4H-SiC (#186), magnesium-chlorine pair (Mg(Si)–Cl(C)), 4H polytype, charge -1, C1 symmetry; HSE06 at r2SCAN's lattice; mean distance from Mg to 3 C neighbours (for the defect's Mg) 2.023 Å